formula	symmetry	case	method	remark	⁸⁹Y isotropic hyperfine coupling constant [MHz]	anisotropic ⁸⁹Y hyperfine parameter b (A∥ = a + 2b) [MHz]
cubic Y2O3	Ia-3	interstitial O, charge -1, spin 1/2, about C1 symmetry, nucleus: Y with 6 O at 2.24 to 2.32 Å, 3.96 Å from the atom with the most spin	DD-PBE0 on HSE06 geometries	this charge is never the stable one; the isotropic part lacks core polarization	-0.91	-0.68
beta-trisilicon tetranitride	No. 176	Y substituting for Si ($\mathrm{Y_{Si}}$), charge -2, spin 1/2, about Cs symmetry, nucleus: Y with 5 N at 2.11 to 2.75 Å, part of the defect and with the most spin	r2SCAN on HSE06 geometries	hardly checked against measurements for such a metal; this charge is never the stable one; the orbital term is left out, and may be large; the isotropic part lacks core polarization	-15.4	-6.23